When substitutional I on one Si site 5.3 Å below the Si-terminated ZrSi2(021) surface (axes c < a < b) is calculated with BEEF-vdW on rescaled rev-vdW-DF2 geometries (remark: the same calculation in rev-vdW-DF2 missed its lab check on pure metals), the reaction energy for substituting I for Si, consuming HI(g) and yielding ½ H2(g) and Si(s) is 2.28 eV. When the antipolar Pbca phase of ZrO2 with 6.25% cation-site Ga and 3.12% anion-site F substitution (stress-free, one quasi-random Zr30Ga2O62F2 cell) is calculated with HSE06 on r²SCAN+rVV10 geometries (remark: not checked against measurements), the calculated VBM–CBM gap (counting any defect levels) is 5.29 eV.